Simulation summary

Formula, Symmetry, experiment, Method, ΔEf [eV atom⁻¹]
RhZn, Pm3̄m, -, MS2, -0.40
Pb2IrO6, P42/mnm, -, r2SCAN, -0.94
Zr5AlSb3, P63/mcm, -, r2SCAN, -0.80
PbRu₃O₈, Immm, -, r2SCAN, -1.10
Na2Te2, P63/mmc, NaTe (phase not stated): formation enthalpy -173.3 kJ/mol, r2SCAN+rVV10, -0.83
YPt2Ge, Pnma, -, r2SCAN+rVV10, -1.11
HgCd₄Te₅, I4̄, -, r2SCAN+rVV10, -0.44
Ba2ScAsO6, Fm-3m, -, PBEsol, -2.69